Computed values

DFT (r2SCAN) run on CaYO₄ [Cm, No. 8] finished: volume = 13.5 Å³/atom
r2SCAN+rVV10 run on CuMoO₄ (copper molybdate) [Cmcm, No. 63] finished: largest single-site spin moment (m_max) = 0.709 Bohr magnetons
PET-OMat-S (machine-learned potential) run on Pt₃Ni [I4/mmm, No. 139] finished: volume = 14.5 Å³/atom
hybrid DFT (HSE06) run on Ti₂V₃Si₄ [P2₁/c, No. 14], (010)-oriented surface, 12.8 Å film (remark: doubtful: it includes the strain energy of another functional's geometry) finished: surface energy γ = 2.71 J m-2
HISS run on CoPt2Ni3 [Cm], (010) surface, 3.9 Å film (remark: doubtful: the run may have ended in a false, metastable or unconverged electronic or spin state) finished: net magnetization = 1.06 μB/atom
r2SCAN+SOC run on V₄NiGa [Cmmm, No. 65], (100)-oriented surface, 7.8 Å film finished: work function = 4.53 eV
vdW-DF run on Rb2NaIrBr6 [P-3m1], (10-10) surface, 12.7 Å film finished: calculated energy gap = 1.90 eV
r2SCAN+SOC run on Ta4CoP [I422] finished: DOS within ~0.4 eV of E_F = 0.561 states/eV per atom
DFT (PBEsol) run on In3Al2PSb4 [R3m], (11-20) surface, 4.4 Å film finished: IP = 5.08 eV
DFT (LDA) run on CrGeO₄ [I4₁md, No. 109], (110)-oriented surface, 6.6 Å film (remark: doubtful: it includes the strain energy of another functional's geometry) finished: surface energy γ = 1.55 J m-2
HSE06+D3(BJ) run on Bi₅SbS₃Te₆ [Cm, No. 8] finished: calculated energy gap = 0.79 eV
GW (G₀W₀@PBE) run on K₂MgGeS₄ [C2, No. 5], (100)-oriented surface, 3.5 Å film finished: calculated minimum direct energy gap = 4.812 eV
DFT (r2SCAN) run on H6AlO4I [C2/c], Te substituting for I, 1 in 4 finished: substitution energy E_sub = 2.44 eV
vdW-DF-cx run on Ti₆Al₃C₂N [P6₃22, No. 182] (remark: doubtful: it includes the strain energy of another functional's geometry) finished: ΔH_mix relative to Ti₂AlN (P63/mmc) and Ti₂AlC (P63/mmc) = -12.53 meV per atom
r2SCAN+SOC run on Ti₃AuC [Cmcm, No. 63], neutral gold vacancy, 30-atom cell, from the pure elements (remark: doubtful: it includes the strain energy of another functional's geometry) finished: formation enthalpy = 2.77 eV
SevenNet-0 (machine-learned potential) run on Cs₂AuCdO [P2₁/m, No. 11] (remark: doubtful: it relaxed to a cell whose proportions differ from the given one's by over 8%) finished: formation enthalpy = -0.68 eV/atom
hybrid DFT (HSE06) run on PdCu5Zn6 [Cmmm], neutral Cu vacancy (site 2 of 3), 36-atom cell finished: DOS within ~0.4 eV of E_F = 0.239 states/eV per atom
DFT (LDA) run on Sc₅Rh₆Ga [Immm, No. 71] finished: DOS within ~0.4 eV of E_F = 0.359 states/eV per atom
hybrid DFT (HSE06) run on PdCu₃N (copper palladium nitride) [Pm3̄m, No. 221], arsenic substitutional on nitrogen, 1 in 7 finished: substitution energy E_sub = 0.28 eV
mBEEF run on Sc₂SbSe [P6̄m2, No. 187], (112̄0)-oriented surface, 5.9 Å film finished: work function = 4.01 eV
DFT (PBEsol) run on Co [P6/mmm], (0001) surface, 3.2 Å film finished: net magnetization = 1.74 μB/atom
hybrid DFT (HSE06) run on Sc₂Pt₈As [P4/mmm, No. 123], neutral scandium vacancy, 33-atom cell finished: DOS within ~0.4 eV of E_F = 0.465 states/eV per atom
DFT (r2SCAN) run on V₂MoSi [P4₂/mmc, No. 131], chromium substitutional on vanadium, 1 in 16 finished: substitution energy E_sub = 0.53 eV
DFT (r2SCAN) run on Ti₂VSi₂Ge [Cmmm, No. 65], (010)-oriented surface, 12.8 Å film finished: DOS within ~0.2 eV of E_F = 0.571 states/eV per atom